rev-vdW-DF2//r2SCAN+rVV10 gives the reaction HBr(g) → HBr(surface, split or whole) on initially bare (111)-oriented Cu2O after a surface uptake of 2.4 × 10¹⁴ HBr/cm² (in-plane supercell area: 1.24 nm2) (remark: not checked against measurements; a rebuilt layer, which a real surface needn't reach) a mean energy of reaction for building up this coverage from zero of -2.10 eV and a coverage-averaged reaction energy, 0.8 nm⁻² → this coverage of -1.96 eV. HSE06//r2SCAN+rVV10 predicts that the reaction O(surface) + 2 HF(g) → 2 F(surface) + H2O(g) on α-quartz SiO2(0001) with 9.7 F per nm², after replacing 4.2 O per nm² by 2 F each (1.44 nm² cell) (remark: not checked against measurements) has a mean energy of reaction for building up this coverage from zero of -0.71 eV and a coverage-averaged reaction energy, 2.8 nm⁻² → this coverage of -0.76 eV. r2SCAN+rVV10 predicts that the reaction Cl(g) → Cl(surface) on clean (2×2) adatom-reconstructed Si(111) surface, with rest atoms, after uptake of 2.6 Cl atoms/nm² (in-plane supercell area: 1.53 nm2) (remark: this method missed its lab check on metals; a rebuilt layer, which a real surface needn't reach) has a mean energy of reaction for building up this coverage from zero of -4.20 eV. RPBE//r2SCAN+rVV10 gives the reaction HBr(g) → HBr(surface, split or whole) on initially pristine α-MoO3(010) with HBr adsorbed at 7.0 nm⁻² (in-plane supercell area: 1.29 nm2) (remark: not checked against measurements; a rebuilt layer, which a real surface needn't reach; the slab may be too thin) a mean energy of reaction for building up this coverage from zero of -0.10 eV and a coverage-averaged reaction energy, 5.4 nm⁻² → this coverage of 0.10 eV. RPBE//r2SCAN+rVV10 gives the reaction 1/2 F2(g) → F(surface) on initially bare Ir(100), after adsorbing 27.2 F per nm² (1.18 nm² cell) (remark: r2SCAN+rVV10 missed its lab check; a rebuilt layer, which a real surface needn't reach) a mean energy of reaction for building up this coverage from zero of -1.75 eV and a coverage-averaged reaction energy, 20.4 nm⁻² → this coverage of -1.21 eV. HSE06//r2SCAN+rVV10 gives the reaction O(surface) + Br2(g) → 2 Br(surface) + 1/2 O2(g) on previously bare (111) facet of bixbyite-phase Y2O3 on which O atoms at an areal density of 1.5 nm⁻² have each been replaced with 2 Br (in-plane supercell area: 1.94 nm2) (remark: not checked against measurements) a mean energy of reaction for building up this coverage from zero of -2.00 eV. r2SCAN+rVV10 predicts that the reaction HF(g) → HF(surface, split or whole) on originally adsorbate-free (001) facet of anatase TiO2 after an uptake of 7.0 HF per nm² (in-plane supercell area: 1.28 nm2) (remark: not checked against measurements; a rebuilt layer, which a real surface needn't reach; the starting surface has a lower form) has a mean energy of reaction for building up this coverage from zero of -1.72 eV and a coverage-averaged reaction energy, 5.5 nm⁻² → this coverage of -1.28 eV. rev-vdW-DF2//r2SCAN+rVV10 gives the reaction Cl(g) → Cl(surface) on clean Pd(100) surface after uptake of 0.8 Cl atoms/nm² (in-plane supercell area: 1.21 nm2) (remark: r2SCAN+rVV10 missed its lab check; its electronic state is in doubt; r2SCAN+rVV10's magnetism here may be an artefact) a mean energy of reaction for building up this coverage from zero of -3.50 eV. rev-vdW-DF2//r2SCAN+rVV10 gives the reaction H2O(g) → O(surface) + H2(g) on Ge(100)-(2×1), with one Cl on each dimer atom, after adsorbing 6.3 O per nm² (1.28 nm² cell) (remark: r2SCAN+rVV10 missed its lab check on metals; a rebuilt layer, which a real surface needn't reach) a mean energy of reaction for building up this coverage from zero of 0.03 eV. RPBE//r2SCAN+rVV10 predicts that the reaction HBr(g) → HBr(surface, split or whole) on initially bare (100)-oriented MgO after a surface uptake of 2.8 × 10¹⁴ HBr/cm² (in-plane supercell area: 1.41 nm2) (remark: not checked against measurements; a rebuilt layer, which a real surface needn't reach) has a coverage-averaged reaction energy, 0.7 nm⁻² → this coverage of -0.88 eV. r2SCAN+rVV10 gives the reaction HF(g) → HF(surface, split or whole) on hexagonal La2O3(0001) dosed from the pristine state to 3.3 adsorbed HF per nm² (in-plane supercell area: 1.20 nm2) (remark: not checked against measurements; a rebuilt layer, which a real surface needn't reach) a mean energy of reaction for building up this coverage from zero of -2.32 eV and a coverage-averaged reaction energy, 1.7 nm⁻² → this coverage of -2.74 eV. r2SCAN+rVV10 gives the reaction O(surface) + 2 HCl(g) → 2 Cl(surface) + H2O(g) on clean SrO-terminated tetragonal SrTiO3(001) surface after substitution of 2.5 O nm⁻² by 2 Cl each (in-plane supercell area: 1.21 nm2) (remark: not checked against measurements; a rebuilt layer, which a real surface needn't reach) a mean energy of reaction for building up this coverage from zero of -3.12 eV and a coverage-averaged reaction energy, 0.8 nm⁻² → this coverage of -2.87 eV.